At the optB88-vdW level, AlGa₄P₅ (R3m, no. 160) shows a conduction-band effective mass of 0.33 m_e.
According to optB88-vdW, Bi₂CsF₇ (Cmmm, no. 65) (remark: doubtful) has a conduction-band effective mass of 0.63 m_e.
According to AM05+SOC, AuZrMgLi (F4̄3m, no. 216) (remark: doubtful: the gap is so narrow that the bands may be inverted) has a conduction-band effective mass of 0.49 m_e.
At the hybrid DFT (HSE06) level, CdB2GeO6 (R-3) shows a conduction-band effective mass of 0.49 m_e.
At the mBJ level, Ca₄SeTe₃ (Cmmm, no. 65) (remark: doubtful) shows a conduction-band effective mass of 0.42 m_e.
According to DFT-PBEsol, Ag₂GeS₃ (Cc, no. 9) (remark: doubtful: the gap is so narrow that the bands may be inverted) has a conduction-band effective mass of 0.08 m_e.
At the DFT (LDA) level, LuY₃O₆ (P3m1, no. 156) shows a conduction-band effective mass of 0.79 m_e.
According to DFT-PBEsol, GeBiO₂I (I4mm, no. 107) (remark: doubtful) has a conduction-band effective mass of 0.27 m_e.